Simulation summary

reaction OH* → H* + O* on Al-terminated RuAl(100) precovered with 20.5 O per nm², in-plane cell area 1.07 nm² by harmonic transition-state theory on optB88-vdW//rev-vdW-DF2 (remark: the same calculation in rev-vdW-DF2 missed its lab check on clean surfaces' barriers; the surface itself rearranges; the layer rearranges into a higher form than its reference, and a lower one may exist; an adsorbed state may be short-lived; the layer has a lower arrangement that the search missed; the barrier may be too high, as the path starts above the reactants' lowest state; the saddle has no imaginary mode on a rigid slab; may include a further rebuilding of the surface) -> base-10 logarithm of the forward reaction rate constant in s⁻¹ at 200 °C -16.1, base-10 logarithm of the forward reaction rate constant in s⁻¹ at 300 °C -10.9, base-10 logarithm of the forward reaction rate constant in s⁻¹ at 400 °C -7.3
a 3-layer stack of InSe in AbbA BccB AbbA stacking, sites lettered from the bottom, anions in capitals, in an applied vertical field D/ε0, positive upward, atoms held fixed, steps are vacuum above minus below, without the applied field's own drop by r²SCAN+rVV10 (remark: not checked against measurements) -> potential step under an external out-of-plane electric field of -2 V/nm -4323.9 mV, potential step under an external out-of-plane electric field of -1 V/nm -2161.6 mV, potential step under an external out-of-plane electric field of -0.4 V/nm -864.8 mV, potential step under an external out-of-plane electric field of 0 V/nm 0.0 mV, potential step under an external out-of-plane electric field of 0.4 V/nm 864.8 mV, potential step under an external out-of-plane electric field of 1 V/nm 2161.6 mV
e + SiF3(NCO) → NCO + SiF3+ + 2e (dissociative ionization, gas phase) by r²SCAN-D4//ωB97X-D3(BJ) (remark: not checked against measurements) -> thermochemical threshold E_th(0 K) 14.52 eV
α-cristobalite SiO2(101) with single silanols (one OH per surface Si) at 4.9 per nm², reaction O-H* + Hf(NEt2)4 → O-Hf(NEt2)3* + HNEt2 (first ligand exchange), A = 1.63 nm² per surface cell by r²SCAN+rVV10 (remark: not checked against measurements) -> adsorption energy before reaction, E(adsorbed) − E(separated) -1.24 eV, energy of reaction from isolated reactants to isolated products, at the best site identified -2.16 eV, reaction energy from separated reactants to adsorbed products, before desorption -2.32 eV
Au (Fm-3m), exchange of a solute Hf atom with a neighboring Au vacancy, d = 2.92 Å, Δ(x, y, z) = (0, 0.5, 0.5) in fractional coordinates by RPBE + a wind-force scattering model (remark: the same calculation in r2SCAN missed its lab check; may depend on the cell's size) -> wind effective valence times resistivity, K, with the current parallel to the atomic jump (negative sign for a wind force along the electron flow) -252 micro-ohm cm
amorphous In-Ga-O with In:Ga = 3:1, In atom (with a share of the trapped electrons; neighbours O at 2.19, 2.20, 2.27, 2.42 and 2.44 Å; nearest metal In at 2.97 Å; 2.66 Å from the defect) at interstitial H (charge -1; as a hydroxyl; nearest metals In at 2.5 Å, In at 2.7 Å, In at 2.7 Å, In at 2.7 Å and In at 2.8 Å) by LAK on r²SCAN geometries (remark: such values missed their lab check, which had only other elements; a learned potential made the glass; it may ionize in a larger cell; metals trap two of the electrons, and in HSE06 such forms are almost never as stable as charge +1) -> ¹¹⁵In C_Q -226 MHz, asymmetry parameter η of the electric field gradient tensor 0.34
Ga-doped tetragonal (P42/nmc) Hf0.5Zr0.5O2 with Ga on 6.25% of cation sites and compensating vacancies on 1.56% of O sites, epitaxially strained to the (111) plane of the polar phase at +1% biaxial strain, in its own lowest-energy orientation, single Hf15Zr15Ga2O63 SQS by r²SCAN+rVV10 (remark: not checked against measurements; the tetragonal cell is distorted, and is tetragonal only on average) -> computed band-gap energy (counting any defect levels) 4.65 eV
HfO2 (Pca2₁), (111) thin film under -1% epitaxial strain, equal biaxial, single-domain, Cartesian 1 along the longest lattice vector, 3 along +P with fluorite as the zero of polarization by r²SCAN+rVV10 (remark: not checked against measurements) -> C44 102 GPa, C55 106 GPa, C66 149 GPa